According to PBE, the (0001) surface of CsY3Te4 (R-3m, rhombohedral) has a work function of 1.62 eV.
According to PBE, the (1-10) surface of Cs7Li2Si2O8 (P-1, triclinic) has a work function of 1.55 eV.
According to r²SCAN+rVV10, the (041) surface of Ac2Ni2Hg (Cmmm, orthorhombic) (NM calculation) has a work function of 2.90 eV.
At the r²SCAN+rVV10 level, the (110) surface of LiSc2Ru (Fm-3m, cubic) shows a work function of 3.77 eV.
At the r²SCAN+rVV10 level, the (10-10) surface of Th7Co3 (P63mc, hexagonal) (NM calculation) shows a work function of 3.01 eV.
According to r2SCAN, the (21-30) surface of Zr3Nb2Ga3B (P63/mcm, hexagonal) has a work function of 4.49 eV.
At the r²SCAN+rVV10 level, the (001) surface of Au3In (Pmmn, orthorhombic) shows a work function of 4.91 eV.
At the r2SCAN level, the (100) surface of ReRh (Pmma, orthorhombic) shows a work function of 5.28 eV.
According to r²SCAN+rVV10, the (110) surface of B2 ScPt (Pm-3m) has a work function of 3.74 eV.
At the r2SCAN level, the (101) surface of LaNi2Si2 (I4/mmm) (no spin) shows a work function of 4.56 eV.
According to r2SCAN, the (110) surface of LaScCu2 (P4/mmm, tetragonal) has a work function of 3.00 eV.
According to r2SCAN, the (001) surface of Pd3Bi2Se2 (C2/m, monoclinic) has a work function of 4.62 eV.
According to r2SCAN, the (101) surface of Th2CN (I41/amd, tetragonal) has a work function of 1.81 eV.
At the r2SCAN level, the (001) surface of Ir5Ga4Sn2 (P4/mmm, tetragonal) shows a work function of 4.68 eV.
According to PBE, the (11-20) surface of SrCu2 (P6/mmm, hexagonal) has a work function of 3.12 eV.
At the PBE level, the (331) surface of Ba2Ir (Fm-3m, cubic) shows a work function of 2.25 eV.
According to r2SCAN, the (101) surface of KNiAs (Pnma, orthorhombic) has a work function of 2.20 eV.
According to r2SCAN, the (221) surface of AgCd (Pm-3m, cubic) has a work function of 4.12 eV.
At the r²SCAN+rVV10 level, the (011) surface of MoPt (Pmma, orthorhombic) shows a work function of 4.89 eV.
According to r²SCAN+rVV10, the (110) surface of La2RhIr (Fm-3m) has a work function of 2.99 eV.
According to r2SCAN, the (111) surface of CsCl-type MgAu has a work function of 3.94 eV.
At the r2SCAN level, the (0001) surface of Hf2Sb2N (P-3m1, trigonal) shows a work function of 4.55 eV.
At the r2SCAN level, the (0001) surface of Cs4Bi5Te10 (R-3m, rhombohedral) shows a work function of 5.97 eV.
At the PBE level, the (102) surface of KCu4S3 (P4/mmm, tetragonal) shows a work function of 4.57 eV.